Q: What does r2SCAN+U give for Cr3KO8 [P-3m1]?
A: The heat of formation is -1.94 eV atom⁻¹.

Q: What does r2SCAN+rVV10 give for Ba2SnTe3 [P-3m1]?
A: The heat of formation is -1.45 eV atom⁻¹.